{"formula": "K atom dissolved interstitially in amorphous Ta2O5", "case": "electron chemical potential at midgap", "xc": "DD-PBE0 on r2SCAN geometries", "remark": "not checked against measurements; a learned potential made the glass", "most stable charge state [e]": 1}
{"formula": "Si", "sg": "Fd-3m", "case": "interstitial Zn at the 90° Shockley partial, Burgers vector 1/6⟨112⟩, line along ⟨110⟩, glide plane (111), core structure: glide set, with the double-period reconstruction, one defect per 15.4 Å of line", "xc": "HSE06 on r2SCAN geometries", "remark": "not checked against measurements", "lowest-formation-energy charge state in the dislocation core, E_F at midgap [e]": 0.00, "lowest-formation-energy charge state in the bulk crystal, E_F at midgap [e]": 1, "core-site defect level (+2/+1) above bulk E_v [eV]": 0.12, "core-site defect level (+1/0) above bulk E_v [eV]": 0.30, "bulk defect level (+2/+1) above E_v [eV]": 0.34, "bulk defect level (+1/0) above E_v [eV]": 0.74}
{"formula": "GaN", "sg": "P63mc", "case": "interstitial Li at the threading screw (c-type) dislocation, Burgers vector [0001], line along [0001], lowest core structure found, one defect per 10.4 Å of line", "xc": "HSE06 on r2SCAN geometries", "remark": "not checked against measurements", "lowest-formation-energy charge state in the dislocation core, E_F at midgap [e]": 1, "lowest-formation-energy charge state in the bulk crystal, E_F at midgap [e]": 1, "core-site defect level (+1/-1) above bulk E_v [eV]": 2.22}
{"formula": "an extra Zn atom in amorphous Si4O5N2", "case": "Fermi level at mid-gap", "xc": "r2SCAN+rVV10 on r2SCAN geometries", "remark": "not checked against measurements; a learned potential made the glass; no lower charge was tried", "most stable charge state [e]": 0.00}
{"formula": "Ga atom dissolved interstitially in amorphous AlN", "case": "electron chemical potential at midgap", "xc": "PBEsol on r2SCAN geometries", "remark": "not checked against measurements; a learned potential made the glass", "most stable charge state [e]": 1}
{"formula": "an extra Sr atom in organosilicate glass (SiCOH) with two methyl groups to three Si", "case": "Fermi level at mid-gap", "xc": "r2SCAN+rVV10 on r2SCAN geometries", "remark": "not checked against measurements; the glass is a bond-switching model", "most stable charge state [e]": 2}
{"formula": "Na atom dissolved interstitially in amorphous InGaZnO4", "case": "electron chemical potential at midgap", "xc": "HSE06 on r2SCAN geometries", "remark": "not checked against measurements; a learned potential made the glass", "most stable charge state [e]": 1}
{"formula": "Sn atom dissolved interstitially in amorphous Si3N4", "case": "electron chemical potential at midgap", "xc": "PBEsol on r2SCAN geometries", "remark": "not checked against measurements; a learned potential made the glass; no lower charge was tried; the guest binds to a flaw of the glass in some cells; this method may prefer other sites", "most stable charge state [e]": 0.00}
{"formula": "Cu atom dissolved interstitially in amorphous GeSe", "case": "electron chemical potential at midgap", "xc": "PBEsol on r2SCAN geometries", "remark": "not checked against measurements; a learned potential made the glass; no lower charge was tried", "most stable charge state [e]": 1}
{"formula": "an extra Al atom in amorphous SiOₓ with x = 1.75", "case": "Fermi level at mid-gap", "xc": "DD-PBE0 on r2SCAN geometries", "remark": "not checked against measurements; the glass is a bond-switching model", "most stable charge state [e]": 1}
{"formula": "Ru atom dissolved interstitially in amorphous InGaZnO4", "case": "electron chemical potential at midgap", "xc": "DD-PBE0 on r2SCAN geometries", "remark": "not checked against measurements; a learned potential made the glass; the cell was lower at charge +3, which isn't counted", "most stable charge state [e]": 4}
{"formula": "an extra Na atom in amorphous AlN", "case": "Fermi level at mid-gap", "xc": "r2SCAN+rVV10 on r2SCAN geometries", "remark": "not checked against measurements; a learned potential made the glass", "most stable charge state [e]": 1}